Crystal; Case; Theory; Minimum Mo–C distance between central atom and ligand [angstrom]; Maximum Mo–C distance (central atom to ligand) [angstrom]; Mo–N interatomic distance [angstrom]; min ∠C-Mo-C [degrees]; Maximum bond angle θ(C-Mo-C) [degrees]; Narrowest C–Mo–N angle [degrees]
gaseous Mo(CO)5(py); name: pentacarbonyl(pyridine)molybdenum; ωB97X-D3(BJ); 1.979; 2.049; 2.301; 89; 178; 91